First-principles data

A15 V3Sn [#223] / r²SCAN / N(E) within ~0.4 eV of E_F 1.268 states/eV per atom